Formula  Space group  Functional  B0 [GPa]
LaTaO4  Cmc21  DFT-r2SCAN  140
TaNb5Sn2  P42/mcm  DFT-r2SCAN  175